Simulation summary

- Ba3Rh(CN)3 (P63/m): perturbation theory (r²SCAN) electronic permittivity, as AMSET was given it 6.1
- LiSbTeO6 (R3), temperature: 600, bands: hse06, carriers: electrons, doping: 19: perturbation theory (r²SCAN) electronic permittivity, as AMSET was given it 4.1
- Cu2CdSiSe4 (I-42m), temperature: 300, bands: hse06, carriers: holes, doping: 19: perturbation theory (r²SCAN) electronic permittivity, as AMSET was given it 8.5
- Ag2Ga2Te3S (C2): perturbation theory (r²SCAN) electronic permittivity, as AMSET was given it 9.0
- K2Mg3SiP4 (C222): perturbation theory (r²SCAN) electronic permittivity, as AMSET was given it 5.6
- RhTe6Br3 (R-3c): perturbation theory (r²SCAN) electronic permittivity, as AMSET was given it 10.0
- antiperovskite Ca3BiN, temperature: 600, bands: hse06, carriers: electrons, doping: 19: perturbation theory (r²SCAN) electronic permittivity, as AMSET was given it 9.7
- NaInS2 (R-3m): perturbation theory (r²SCAN) electronic permittivity, as AMSET was given it 5.4
- CaSc2Te4 (P2/m): perturbation theory (r²SCAN) electronic permittivity, as AMSET was given it 8.9
- Bi2SnS4 (R-3m): perturbation theory (r²SCAN) electronic permittivity, as AMSET was given it 14.2
- skutterudite Rh2Ge3S3: perturbation theory (r²SCAN) electronic permittivity, as AMSET was given it 13.7
- CeOBr2 (P6_3/mmc): perturbation theory (r²SCAN) electronic permittivity, as AMSET was given it 7.0
- lanthanum fluoride (P6_3/mmc): perturbation theory (r²SCAN) electronic permittivity, as AMSET was given it 2.8
- yttrium gallium sulfide Y3GaS6 (R3): perturbation theory (r²SCAN) electronic permittivity, as AMSET was given it 6.4
- K2GeP2 (Ibam): perturbation theory (r²SCAN) electronic permittivity, as AMSET was given it 5.4
- strontium aluminum arsenide Sr3Al2As4 (C2/c): perturbation theory (r²SCAN) electronic permittivity, as AMSET was given it 8.0
- lithium scandium sulfide LiScS2 (R-3m): perturbation theory (r²SCAN) electronic permittivity, as AMSET was given it 6.2
- sodium zinc selenide Na2ZnSe2 (Ibam): perturbation theory (r²SCAN) electronic permittivity, as AMSET was given it 4.6
- orthorhombic indium monosulfide (Pnnm): perturbation theory (r²SCAN) electronic permittivity, as AMSET was given it 8.5
- pyrite-type CdS2, temperature: 900, bands: hse06, carriers: electrons, doping: 19: perturbation theory (r²SCAN) electronic permittivity, as AMSET was given it 6.6
- Ag2MgSiTe4 (I-42m): perturbation theory (r²SCAN) electronic permittivity, as AMSET was given it 8.0
- InAsSe (Pnma): perturbation theory (r²SCAN) electronic permittivity, as AMSET was given it 9.5
- magnesium zinc sulfide Mg3ZnS4 (Pmn2_1), temperature: 900, bands: hse06, carriers: electrons, doping: 19: perturbation theory (r²SCAN) electronic permittivity, as AMSET was given it 4.1
- strontium metaborate (Pbcn): perturbation theory (r²SCAN) electronic permittivity, as AMSET was given it 2.6